Simulation summary

Within r2SCAN meta-GGA, the Au7ZnAl2(116) surface (I4/mmm, No. 139) is found to have an E_vac − E_F of 4.79 eV. Within r2SCAN meta-GGA, the (10-11) surface of NbGe2 (P6222) is found to have an E_vac − E_F of 4.56 eV. Within r2SCAN meta-GGA, the CrGa4(210) surface (Pnnm, No. 58) is found to have an E_vac − E_F of 4.27 eV. the Y5Au2(311) surface (C2/c, No. 15) was studied in r2SCAN meta-GGA, where its E_vac − E_F equals 2.74 eV.